First-principles data

cubic nickel oxide, temperature: 300, mass of: Ni, mass: 24.3 by Boltzmann equation in r2SCAN+U, with Ni's mass set to 24.3 (remark: without scattering by spins) -> κl,avg (300 K, BTE, r2SCAN+U, mass of one element modified) 79.23 W/m-K, maximum directional κ_lat at T = 300 K from the phonon BTE with r²SCAN+U force constants and an artificial mass for one element 79.23 W/m-K, r2SCAN+U BTE phonon thermal conductivity κph in the direction of poorest heat conduction at 300 K, with one element's atomic mass changed 79.23 W/m-K, ratio of highest to lowest directional lattice thermal conductivity at 300 K from the Boltzmann transport equation with r2SCAN+U and a modified atomic mass for one element 1.00, average κL without isotope scattering at 300 K (r2SCAN+U BTE, one element's mass changed) 89.61 W/m-K, a-axis lattice thermal conductivity at 300 K (BTE, r2SCAN+U, atomic mass of one element modified) 79.23 W/m-K
MgNiO2 (R-3m), temperature: 300, mass of: Mg, mass: 58.7 by Boltzmann equation in r2SCAN+U, with Mg's mass set to 58.7 (remark: without scattering by spins) -> κl,avg (300 K, BTE, r2SCAN+U, mass of one element modified) 25.64 W/m-K, maximum directional κ_lat at T = 300 K from the phonon BTE with r²SCAN+U force constants and an artificial mass for one element 26.48 W/m-K, r2SCAN+U BTE phonon thermal conductivity κph in the direction of poorest heat conduction at 300 K, with one element's atomic mass changed 25.22 W/m-K, ratio of highest to lowest directional lattice thermal conductivity at 300 K from the Boltzmann transport equation with r2SCAN+U and a modified atomic mass for one element 1.05, average κL without isotope scattering at 300 K (r2SCAN+U BTE, one element's mass changed) 26.73 W/m-K, a-axis lattice thermal conductivity at 300 K (BTE, r2SCAN+U, atomic mass of one element modified) 25.22 W/m-K